r²SCAN+rVV10 run on Pd2CuAl4 (R-3m) finished: incompressibility = 141 GPa
r²SCAN with the RPA's correction run on AgCuHgSiSe₄ (I4̄), neutral Va(Cu) defect finished: copper vacancy energy E_vac with the random-phase approximation (RPA) correction = 0.63 eV
r2SCAN run on MgNi2Sn (Fm-3m), (111) surface, no spin finished: E_surf = 1.37 J m⁻²
r²SCAN (on a learned potential's structures, which DFT didn't relax again where its forces were small, with any size correction from that potential's own relaxations) run on cubic calcium metasilicate perovskite (Pm3̄m) (remark: here with no correction for the supercell's size) finished: oxygen vacancy migration energy for three-dimensional diffusion = 0.30 eV
r2SCAN run on YOS (Cmce) finished: formation enthalpy = -2.89 eV per atom
RPA, on RPBE's structures run on Rh₃SnTe₅ (P2/m), (001) slab, sites: 1 finished: CO adsorption energy E_ads calculated within the random-phase approximation (RPA) = -0.85 eV
r2SCAN run on Fe₁₃Si₂ (P1̄) finished: formation energy of the most stable exchange antisite pair = -0.21 eV
the study of a defect (r²SCAN+rVV10, against HSE06's band edges) run on anti-K2NiF4-type Ca₄Bi₂O, Ge(Bi) defect finished: defect formation enthalpy at mid-gap EF under the growth conditions most favourable to the defect = 0.14 eV
r²SCAN+rVV10 run on K₅CuSb₂ (R3̄m) finished: formation enthalpy = -0.48 eV per atom
r²SCAN+rVV10 run on Rb₂Ba₃I₈ (C2/m) finished: shear modulus = 2 GPa, elastic modulus = 6 GPa
r2SCAN run on ScCd₃ (P6₃/mmc), (0001) slab finished: workfunction = 3.95 eV
r2SCAN run on LiMgBN2 (I-4m2) finished: mean atomic volume = 12.6 Å3/atom
r²SCAN+rVV10 run on Co₄Be₃Ge (P4/mmm), (112) slab, nonmagnetic calculation finished: E_surf = 2.97 J m⁻²
the study of doping limits (r²SCAN, against HSE06's band edges) run on Ca3SnTe4 (P4/mmm) finished: n-type Fermi-level limit below EC = 0.52 eV, p-type pinning level E_pin − E_VBM = -0.53 eV
r2SCAN run on Ta₁₂Al₈C₃S (R32), nonmagnetic calculation finished: density = 11.21 g/cm^3, cohesive energy (E_coh) = 6.75 eV per atom, electronic density of states at the Fermi level N(EF) = 0.415 per eV per atom
r²SCAN+U ΔSCF, scaled to measurement run on Ac₃Al₅O₁₂ (Ia3̄d) finished: predicted lowest Ce³⁺ 4f → 5d excitation energy = 2.49 eV
r²SCAN+rVV10 run on Mg₅SeS₄ (I4/mmm) finished: particle elongation (Gibbs–Wulff construction) = 1, degree of flatness of the equilibrium particle shape = 1.09, Wulff area fraction of the main facet family = 64 %, average surface energy of the equilibrium crystal shape = 0.559 J m⁻², E_form (5 nm NP) = -1.549 eV per atom, particle sphericity from the Wulff construction = 0.81
r²SCAN+U run on SrPbTi₂O₆ (Amm2) finished: formation enthalpy = -3.00 eV per atom
r²SCAN+rVV10 run on Cs₈AgCu₁₆V₇Se₃₂ (P1) (remark: the magnetic order is undecided) finished: net magnetic moment μ = 0.03 μB per atom
r²SCAN+rVV10 run on CdC4HO4N3·2H2O (P21/c) finished: formation enthalpy = -0.73 eV per atom
G0W0 from r²SCAN run on AgCuAl₂S₄ (I4̄2m) finished: computed Eg (G0W0) = 2.53 eV
r²SCAN+rVV10 run on LiBaYO3 (Cmcm) finished: shear modulus = 52 GPa, elastic modulus = 134 GPa
r²SCAN+U run on wolframite-type manganese molybdate finished: lowest optical phonon frequency at Γ = 99 cm^-1
r2SCAN run on NdRh₂As (Cmcm) finished: shear modulus = 54 GPa, elastic modulus = 145 GPa
r²SCAN+U run on Ca₂W₃O₈ (Cm) finished: incompressibility = 147 GPa
r2SCAN run on MoZn₃ (Pm3̄m) finished: incompressibility = 154 GPa
r2SCAN run on WC-type HfS (P-6m2), (10-11) surface (remark: on the Hf side of (10−11), next to Hf) finished: dissociative adsorption barrier of gas-phase CH₄ (r2SCAN) = 0.02 eV, DFT-r2SCAN reaction barrier for CH₄ dissociation from the adsorbed molecular precursor = 0.30 eV, ETS(CH₄ dissociation, r²SCAN) = 0.02 eV, r2SCAN dissociative adsorption energy of CH₄ (adjacent fragments) = -2.42 eV
r2SCAN run on Sc₂Co₅B₄ (Pbam), (100) slab finished: r2SCAN E_ads(H₂, molecular) = -0.28 eV
r²SCANh run on Bi₁₇In₆GaO₃₆ (P1) finished: computed VBM–CBM gap = 3.35 eV
r2SCAN run on YAlN2 (Pna21) finished: mean atomic volume = 13.7 Å3/atom
HSE06 run on LiZn₂GaS₄ (I4̄2m) finished: formation enthalpy = -1.06 eV per atom
rev-vdW-DF2 run on MgCd₂Te₃ (Cc) finished: formation enthalpy = -0.55 eV per atom